DFT results

- Y2Sc2CAs2 [I4/mmm], on the lattice of Y2Sc2CSb2: PBEsol mean density of states in a window of roughly ±0.2 eV centred on EF 0.960 states/eV per atom
- Ag2Zn3 [R-3m]: PET-MAD-S 1.6 (machine-learned potential) (remark: without LO-TO splitting) top zone-centre optical mode 163 1/cm
- K2Na2SeTe [P4mm]: HSE06 crystal density 2.853 g/cc, mean nearest-neighbour distance 3.136 Å, lattice parameter a 4.896 Å, unit-cell parameter c 8.031 Å, average of the 9 shortest interatomic distances from the K site 3.652 Å
- Nb2GaC MAX phase [P63/mmc]: LAK mean density of states in a window of roughly ±0.2 eV centred on EF 0.413 states/eV per atom
- LaYIn2Sc4Te4 [I4mm]: PET-OMAD-S (machine-learned potential) volume per atom 26.1 A^3/atom
- Ta3Se [Pm-3n]: HSE06 theoretical Eg 0.00 eV
- Ga2Al3O8 [C2/m], +1% biaxial strain in the (010) plane: SevenNet-0 (machine-learned potential) (remark: without LO-TO splitting) top zone-centre optical mode 701 1/cm
- LaAg2GeSi [I4mm], +2.4% biaxial strain in the (001) plane, other dimensions held: LDA mean density of states in a window of roughly ±0.2 eV centred on EF 0.291 states/eV per atom
- KScIn2I5Cl [P1]: r2SCAN volume per atom 42.3 A^3/atom
- BaGa2Ge2 [I4/mmm], on the lattice of BaSn2Ge2: HISS+SOC theoretical Eg 0.00 eV
- TiAlGe [P-62m], on the lattice of ScAlGe: rSCAN magnetization M 0.24 μ_B/atom
- HfTiC2 [Pmmn]: PBEsol heat of formation -0.92 eV atom⁻¹